{"formula": "MnAl3", "sg": "I4/mmm", "case": "(112) surface, MnAl3-terminated, with MnAl3 beneath", "xc": "DFT (r2SCAN)", "out-of-plane displacement of outer aluminum atoms (positive away from the slab centre) [Å]": 0.15, "out-of-plane displacement of outer manganese atoms (positive away from the slab centre) [Å]": -0.10}
{"formula": "BaThBr6", "sg": "Pmma", "case": "barium-on-thorium antisite", "xc": "r²SCAN+rVV10 with HSE06 band edges", "remark": "further charges may be stable", "ε(-2/-1) − Ev [eV]": 1.11, "Ec − ε(-2/-1) [eV]": 2.88}
{"formula": "baddeleyite-type hafnium oxide", "case": "defect pair of substitutional nitrogen on the oxygen site and substitutional tin on the hafnium site", "xc": "hybrid DFT (HSE06)", "remark": "the host may rearrange around N_O–Sn_Hf(+5); shallow levels aren't counted", "maximum stable charge [e]": 5}
{"formula": "Sr2PdCuGa4", "sg": "Amm2", "case": "(001) surface, Sr-terminated, with 2 Ga and Pd beneath and, on the other side, Sr-terminated, with 2 Ga beneath", "xc": "DFT (r2SCAN)", "mean specific surface energy [J/m2]": 0.72, "mean direction-averaged surface stress (tensile positive) [N/m]": 0.4}
{"formula": "CoSn-type iron monostannide", "case": "neutral tin monovacancy, 2d (1/3, 2/3, z) with z = 0.5, Sn-rich chemical potentials", "xc": "DFT (r2SCAN)", "remark": "ends as Fe on Sn's site beside a vacancy of Fe", "formation energy of the unrelaxed defect [eV]": 2.18, "variation of the total magnetic moment [μ_B]": 0.9}
{"formula": "tetrapalladium sulfide (Pd4S)", "sg": "P-42_1c", "case": "dilute substitutional magnesium on the palladium site", "xc": "DFT (r2SCAN)", "remark": "with a chemical potential of -0.01 eV for the replaced atom", "solution energy relative to the elemental solute [eV]": -1.59}
{"formula": "Sr2ScSbO6", "sg": "P2_1/c", "case": "substitutional thulium on the strontium site, under the most favorable growth conditions for the defect", "xc": "r²SCAN with HSE06 band edges", "remark": "further charges may be stable", "formation energy with the Fermi level at midgap [eV]": 0.79}
{"formula": "TiAu", "sg": "P4/mmm", "case": "(100) surface, ending in half a plane of Au over Ti", "xc": "DFT (r2SCAN)", "E_surf [J/m2]": 1.76}
{"formula": "CuHg2BS4", "sg": "I-4", "case": "Cu vacancy", "xc": "DD-RSH-CAM", "ε(-1/0) − Ev [eV]": 0.61, "Ec − ε(-1/0) [eV]": 0.89}
{"formula": "zincblende zinc sulfide", "sg": "F-43m", "case": "substitutional hydrogen on the sulfur site, under the most favorable growth conditions for the defect", "xc": "r²SCAN with HSE06 band edges", "formation energy with the Fermi level at midgap [eV]": 2.07}
{"formula": "Y3ONS2", "sg": "C2/m", "case": "oxygen monovacancy", "xc": "hybrid DFT (HSE06)", "remark": "further charges may be stable", "ε(+1/+2) − Ev [eV]": 2.00, "Ec − ε(+1/+2) [eV]": 1.23, "ε(0/+1) − Ev [eV]": 2.75, "Ec − ε(0/+1) [eV]": 0.49}
{"formula": "Ca2BiO2(AsO4)", "sg": "Cmc2_1", "case": "calcium monovacancy", "xc": "r²SCAN with HSE06 band edges", "ε(+1/+2) − Ev [eV]": 0.57, "Ec − ε(+1/+2) [eV]": 3.96, "ε(-2/-1) − Ev [eV]": 1.43, "Ec − ε(-2/-1) [eV]": 3.10}
{"formula": "Na2HgO2", "sg": "I4/mmm", "case": "La on Hg's site", "xc": "r²SCAN with HSE06 band edges", "remark": "further charges may be stable", "no. of unpaired e⁻ (charge +1)": 0.00, "no. of unpaired e⁻ (charge 0)": 1}
{"formula": "SnIrS", "sg": "P21/c", "case": "(100) surface, ending in S over Ir", "xc": "DFT (r2SCAN)", "out-of-plane displacement of outer sulfur atoms (positive away from the slab centre) [Å]": -0.15}
{"formula": "Mg2SnSiAs4", "sg": "I-4", "case": "O on As's site, in the growth that favours it most", "xc": "r²SCAN+rVV10 with HSE06 band edges", "charge-state +1 formation energy (EF at the VB maximum) [eV]": 1.67, "charge-state 0 formation energy (EF at the VB maximum) [eV]": 2.18, "charge-state -1 formation energy (EF at the VB maximum) [eV]": 3.04}
{"formula": "SrCuTeF", "sg": "P4/nmm", "case": "(102) surface, CuF-terminated, with Te beneath", "xc": "DFT (r2SCAN)", "E_surf [J/m2]": 0.37}